formula & symmetry & system & method & remark & result \\
\hline
Ag5CuSc4 & Cmmm & - & MACE-MPA-0 (machine-learned potential) & - & shear modulus (Hill average) 35.38 GPa; Young's modulus (Hill average) 92.88 GPa; highest zone-centre vibration of the computed cell 203.1 cm⁻¹; energy of mixing from Sc2Ag3 and Sc2Cu3 in the I4/mmm structure 14.73 meV/atom; Poisson's ratio (Hill average) 0.312; longitudinal speed of sound in a polycrystal 4.370 km/s \\
AlSrBa2O & P4/mmm & - & DFT-HSE06 & - & density of states within about 0.4 eV of the Fermi level 0.509 states/eV per atom; shear modulus (Hill average) 21.80 GPa; Young's modulus (Hill average) 54.12 GPa; highest zone-centre vibration of the computed cell 245.3 cm⁻¹; Poisson's ratio (Hill average) 0.241; longitudinal speed of sound in a polycrystal 3.846 km/s \\
IrRuLaP2(100) surface & P4/nmm & 4.2 Å slab & r2SCAN+SOC & - & work function 3.64 eV \\
cadmium metagermanate perovskite(100) surface & - & 10.6 Å slab & DFT (LDA) & - & electron affinity 5.14 eV \\
Sr2TeS & P4/mmm & - & DFT-PBEsol & - & mean electronic relative permittivity 5.613; long-wavelength refractive index (mean over directions) 2.369 \\
AlAuTa2 & Immm & - & DFT-HSE06 & - & density of states within about 0.4 eV of the Fermi level 0.434 states/eV per atom \\
Ba2Ca2PBiO & I4mm & neutral native Ca interstitial, 35 atoms/cell & DFT-r2SCAN & doubtful: the moment doesn't fit the electron count, so bands are partly filled on this k-mesh & calculated widest gap near the Fermi level 0.584 eV; calculated gap between filled and empty levels 0.000 eV \\
Pd2NbZr3(101) surface & P4/mmm & 12.7 Å slab & DFT (LDA) & - & density of states within about 0.2 eV of the Fermi level 1.196 states/eV per atom \\
Ga2NP(010) surface & Cm & 3.5 Å slab & DFT-HSE06 & - & calculated smallest direct gap 3.474 eV \\
BiHg6Ag2SbO12 & R-3 & - & SCAN+rVV10 & - & formation energy -0.62 eV/atom \\
Ge2SnTe4 & C2/m & - & SevenNet-0 (machine-learned potential) & - & formation energy -0.14 eV/atom \\
GeSSe & Pmm2 & - & rVV10 & doubtful: it relaxed to a cell whose proportions differ from the given one's by over 8% & bulk modulus 29 GPa \\
Ga2Al3P4As & Imm2 & (010) surface, 7.8 Å film & DFT-r2SCAN & - & electron affinity 4.18 eV \\
Mo2TiSiC4(11-20) surface & P3m1 & 8.3 Å slab & DFT-HSE06 & - & calculated band gap 0.34 eV \\
Cs2CdNiF6 & Fm-3m & neutral F vacancy, 30-atom cell & DFT-r2SCAN & not the ground state & mean outward shift of the defect site's first shell of neighbours 0.010 Å; largest shift of a host atom 0.093 Å \\
Zn2STe & R3m & neutral S monovacancy (site 2 of 2), 32-atom simulation cell, with respect to the elemental phases & r2SCAN+SOC & doubtful: it includes the strain energy of another functional's geometry & formation energy 3.92 eV \\
Ru4PdSi5 & P4/mmm & (110) surface, 8.3 Å film & optB88-vdW & - & work function 5.18 eV \\
In4CdMgO8 & R3m & neutral In monovacancy (4-fold site), 28 atoms/cell & mTASK & - & net spin moment of the cell 3 μB; largest spin moment on one atom 0.568 μB \\
SnPd6Sb2(10-10) surface & P-62m & 12.9 Å slab & WC & doubtful: it includes the strain energy of another functional's geometry & surface energy 1.25 J/m2 \\
Co7Zr4Ge6 & Im-3m & Ir-on-Co substitution (6-fold site), sublattice concentration 1/14 & HISS & - & density of states within about 0.4 eV of the Fermi level 0.367 states/eV per atom \\
VWCr2 & P4/mmm & Ta substituting for W, 1 in 8 & OFR2 & - & density of states within about 0.4 eV of the Fermi level 0.670 states/eV per atom \\
Zn2HgSSe2 & Cm & - & DFT-PBEsol & - & calculated band gap 0.42 eV \\
In3Zr5 & P63/mcm & neutral In-on-Zr antisite defect (8-fold site), 32 atoms/cell & DFT-r2SCAN & - & mean outward shift of the defect site's first shell of neighbours 0.016 Å; largest shift of a host atom 0.031 Å \\
hexagonal Sb2Te & P-3m1 & Br substituting for Te (3-fold site), 1 in 12 & HISS & - & density of states within about 0.4 eV of the Fermi level 0.250 states/eV per atom \\